Mo2WNb (P4/mmm) by MACE-MPA-0 (machine-learned potential) => elastic constant C44 89.38 GPa, Voigt-Reuss-Hill Poisson ratio ν_VRH 0.325, polycrystalline longitudinal elastic wave velocity vl 6.212 km/s, polycrystalline transverse sound velocity 3.162 km/s, Debye temperature derived from elastic moduli 414.8 K
InBPSb (R3m), uniaxially strained by -1.5% along [0001] by PBEsol on HSE06 bands+SOC => orientation-averaged electron mobility at 300 K 287.3 cm²/Vs, μe along the stress axis at 300 K 260.0 cm²/Vs, average electron mobility perpendicular to the stress at 300 K 300.9 cm²/Vs, hole mobility μh at 300 K (averaged over directions) 1124 cm²/Vs, mean transverse hole mobility μh (⊥ loading axis, T = 300 K) 1486 cm²/Vs
Ti2PtAl3 (R-3m) by EAM (force field) (remark: doubtful: it relaxed to a cell whose proportions differ from the given one's by over 8%) => elastic constant C44 28.66 GPa, Voigt-Reuss-Hill Poisson ratio ν_VRH 0.375, polycrystalline longitudinal elastic wave velocity vl 4.611 km/s, polycrystalline transverse sound velocity 2.065 km/s, Debye temperature derived from elastic moduli 271.6 K
PtPd4La (Cmmm) by PET-OMat-S (machine-learned potential) => formation energy from the elements -0.63 eV per atom
In2Al3AsBi4 (R3m), on the lattice of In2Al3AsSb4 by DFT (r2SCAN) => DOS within ~0.2 eV of EF 0.040 states/eV per atom
KAsS2 (P-3m1) by DFT-LDA => conduction-band effective mass 0.20 m₀
Ta3C2 (P4/mbm) by PET-OMat-S (machine-learned potential) => elastic constant C44 97.53 GPa, maximum zone-centre vibrational frequency of the computational cell 541.4 cm^-1, Voigt-Reuss-Hill Poisson ratio ν_VRH 0.318, polycrystalline longitudinal elastic wave velocity vl 5.199 km/s, polycrystalline transverse sound velocity 2.688 km/s, Debye temperature derived from elastic moduli 388.6 K
Mg2BeO3 (Imm2) by DFT (r2SCAN) => volume per atom 10.0 Å³/atom
Al3B2As5 (Imm2), (100) biaxial strain, ε = +1.5% by DFT (r2SCAN) => softest optical mode frequency at q = 0 (negative if unstable) 83.79 cm^-1
ZrPd2Sn (P63/mmc) by DFT (PBEsol) => formation energy from the elements -0.75 eV per atom
In3PAsSb (Cm) by DFT (PBEsol) => Debye temperature derived from elastic moduli 234.9 K
ZnPb2S3 (Immm) by MACE-MPA-0 (machine-learned potential) (remark: without LO-TO splitting) => maximum zone-center phonon frequency (no LO-TO splitting) 228 cm^-1